With HSE06, we obtain for As_{Ge}–As_{Ge} in rutile GeO₂ (P4₂/mnm) (charge +1, spin 1/2, about C2v symmetry, nucleus: O with 3 Ge at 1.87 to 1.90 Å, 4.34 Å from the atom with the most spin, mean of 2 alike) (remark: this charge is never the stable one) a l = 1 component of the spin population in the atom's PAW sphere of 0.006 electrons. Calculations on NHNH on the (100) surface of rhodium with r2SCAN+rVV10//rev-vdW-DF2 (remark: the same calculation in rev-vdW-DF2 missed its lab check) yield an E_ad (negative = bound) of -3.47 eV and an E_f (vs. NH₃(g), H₂(g)) of 0.11 eV. With DD-r2SCAN, we obtain for P_{Ge}–Bi_{Ge} in diamond-cubic Ge (Fd3̄m) (μ_tot(q = +1) = 1 μB, μ_tot(q = 0) = 0 μB) (remark: one charge is never the lowest (negative U); it has rearranged away from the named sites) a donor level (+/0) above E_v of 0.20 eV and a donor level (+/0) below E_c of 0.50 eV. Calculations on an Al atom (bonded to 3 C, and to O of the surface) of intact adsorbed AlMe3 on HfO₂(001) (monoclinic, clean surface) (adsorbed at an areal density of 0.95/nm²) with r2SCAN ΔSCF on r2SCAN+rVV10 geometries (remark: not checked against measurements; the surface is metastable, as it has a lower form; at best metastable, as a reacted form is lower) yield a ΔBE(Al 2p3/2) vs. Al bonded to 3 C in AlMe3(g) of -1.12 eV, a ΔE_IS(Al 2p3/2) relative to Al bonded to 3 C in gaseous AlMe3 of 0.23 eV and a screening part of the Al 2p3/2 shift with respect to Al bonded to 3 C in gaseous trimethylaluminium of -1.35 eV. Calculations on a C atom (in C6H18N3Ti; bonded to 3 H and N; 5.1 Å above the adsorbate-free surface's top heavy atom; one of 5 alike) of reacted TiCp(NMe2)3 (split into C6H18N3Ti (on Si and Ti) and C5H5 (on Ti)) on bare C54-TiSi2(001) (coverage 0.64 per nm²) with r2SCAN ΔSCF on r2SCAN+rVV10 geometries (remark: its lab check passed, but had no case like this; the thin slab distorts; the surface is metastable, as it has a lower form; other products may be lower; the hole is probably overscreened in this small cell; a charge-transfer final state, so the main line may lie higher) yield a C 1s BE (vs. E_F, one-point calibration to experiment) of 286.02 eV. With harmonic transition-state theory on rev-vdW-DF2, we obtain for the reaction Ni(tmeda)Cl2* → NiCl2* + tmeda* on Ni(111) (tmeda: tetramethylethylenediamine) (remark: this method missed its lab check on barriers; the barrier may be far too high, as the path may not begin at the reactant's lowest pose; it probably has a faster way to split; only an estimate, as no saddle converged) a lg(k_fwd/s⁻¹) at 200 °C of 10.7, a lg(k_fwd/s⁻¹) at 300 °C of 11.2, a lg(k_fwd/s⁻¹) at 400 °C of 11.5, a 300 °C reverse rate constant per site at unit coverages, log10(k/s⁻¹) of 7.2 and a log10 of the reactive uptake coefficient per gas-surface collision at T = 300 °C of 0.0. With r2SCAN, we obtain for diffusion of interstitial beryllium in NbC (Fm3̄m) a QTAIM charge of Be in the ground-state configuration of 1.57 e, a magnetic moment of Be in the lowest-energy state of 0 μ_B, a ground-state relaxation volume of 7.8 Å3, a shortest Be-C distance in the lowest-energy state of 1.83 Å and a shortest Be-Nb distance in the lowest-energy state of 2.22 Å. Calculations on the etch step SF6(g) → F (on 1 Ti) + SF5 (on 1 O) (SF6 breaking its S-F bond) on bare rutile TiO2(110) (1.15 nm² cell) with HSE06-D3(BJ)//r2SCAN+rVV10 (remark: not checked against measurements; its electronic state is in doubt; sensitive to the slab's thickness; the saddle may be that of another motion) yield an intrinsic activation energy (relative to the adsorbed reactant) of 2.83 eV, a transition-state energy relative to the separated reactants of 2.40 eV, a reverse reaction barrier of 4.02 eV and an overall activation barrier (maximum energy increase from any state to a subsequent one) of 2.83 eV. With PBEsol, we obtain for the band of the bend of OH bonded to Si (the higher in wavenumber of 2 such; one mode per cell) at the reacting site before the step Zn-O-H* + HfCl4 → Zn-O-HfCl3* + HCl (earlier: ZnMe2 binds at O-H and loses Me as CH4, then H2O replaces the grafted group's Me with OH, releasing CH4) on α-cristobalite SiO₂(101) surface with 4.9 single silanol groups per nm² (in-plane cell area of 1.6 nm²) (remark: not checked against measurements) a per-cell infrared absorption intensity for light polarized normal to the surface of 12 km/mol. With r2SCAN+rVV10, we obtain for an N atom (bonded to 2 C and Si) of intact adsorbed SiH3(NEt2) on Ru(0001)-p(2×2)-O (θ = 1/4, hcp sites) (adsorbed at an areal density of 0.99/nm²) (remark: at best metastable, as a reacted form is lower) a d(N–C) of 1.46 Å, a d(N–Si) of 1.70 Å and a perpendicular height above the outermost heavy atom of the adsorbate-free substrate of 2.9 Å. With r2SCAN, we obtain for molybdenum interstitial in amorphous Zn₂SiO₄ (defect charge +3, ensemble average over cells) (remark: a learned potential made the glass) a saddle-point strain energy of the amorphous network during migration of 5.59 eV. Calculations on the reaction Ga(CH3)3(g) + H* → Ga(CH3)2* + CH4(g) (exchange with a surface group; the molecule's C atom bonds to the surface group's H atom, and the rest of the molecule stays on the surface) at a surface In atom on H-covered InN(0001) (H on three top atoms in four, 1.30 nm² cell) with transition-state theory on HSE06-D3(BJ)//r2SCAN+rVV10 (remark: not checked against measurements; the barrier may be largely the molecule's release from another site) yield a common logarithm of the barrier-crossing frequency per free site, in s⁻¹, from the gas at 1 Torr and 400 °C of -1.9, a common logarithm of the barrier-crossing frequency per free site, in s⁻¹, from the gas at 1 Torr and 550 °C of -1.6, a common logarithm of the barrier-crossing frequency per free site, in s⁻¹, from the gas at 1 Torr and 700 °C of -1.3, a log10(k/s⁻¹) from the adsorbed state at 400 °C of 2.3, a log10(k/s⁻¹) from the adsorbed state at 550 °C of 4.1 and a log10(k/s⁻¹) from the adsorbed state at 700 °C of 5.3.